| crystal | case | functional | remark | quadrupole coupling C_Q of ⁶⁷Zn [MHz] |
|---|---|---|---|---|
| a-InGaZnO4 at a low density of 4.75 g/cm³ | Zn atom (bonded to 4 O; 3.40 Å from the defect) at an O vacancy holding two H (charge 0; as two H on metals; the missing O was bonded to 2 In and 1 Zn; nearest metals In at 2.1 Å, In at 2.5 Å, Zn at 2.5 Å, Zn at 2.6 Å and Zn at 3.7 Å) | LAK on r²SCAN geometries | such values missed their lab check; a learned potential made the glass | 14.7 |